Simulation summary

Compound  Symmetry  Case  Theory  Remark  Activation energy for diffusion with a frozen-in vacancy concentration [eV]
Nb2N  P-31m  Ga migration by the vacancy mechanism, on Nb's site, paired with a vacancy of Nb  PBEsol on r2SCAN geometries  the same calculation in r2SCAN missed its lab check  2.81
RuTi  Pm-3m  Mn migration by the vacancy mechanism, on Ti's site, paired with a vacancy of Ti  PBEsol on r2SCAN geometries  the same calculation in r2SCAN missed its lab check; may not be converged with the cell's size; an upper bound; a lower path may be missing  2.85
ZrSi2  Cmcm  Pt migration by the vacancy mechanism, on Si's site, paired with a vacancy of Si, axes c < a < b  PBEsol on r2SCAN geometries  the same calculation in r2SCAN missed its lab check  2.07
iridium silicide (IrSi)  Pnma, no. 62  vacancy-mediated gold diffusion, Si sublattice, paired with V_Si, lattice parameters b < a < c  r2SCAN  this method missed its lab check  0.46
hafnium nitride (HfN)  Fm$\bar{3}$m, no. 225  vacancy-mediated zirconium diffusion, substituting for Hf, as a complex with a vacant Hf site  optB86b-vdW on r2SCAN geometries  the same calculation in r2SCAN missed its lab check  4.78
hafnium carbide (HfC)  Fm$\bar{3}$m, no. 225  vacancy-mediated antimony diffusion, substituting for Hf, as a complex with a vacant Hf site  PBEsol on r2SCAN geometries  the same calculation in r2SCAN missed its lab check; a lower path may be missing  3.22
zirconium carbide (ZrC)  Fm$\bar{3}$m, no. 225  vacancy-mediated scandium diffusion, substituting for Zr, as a complex with a vacant Zr site  PBEsol on r2SCAN geometries  the same calculation in r2SCAN missed its lab check; a lower path may be missing  4.65
tantalum nitride (Ta$_{2}$N)  P$\bar{3}$1m, no. 162  vacancy-mediated platinum diffusion, substituting for Ta, as a complex with a vacant Ta site  r2SCAN  this method missed its lab check  3.17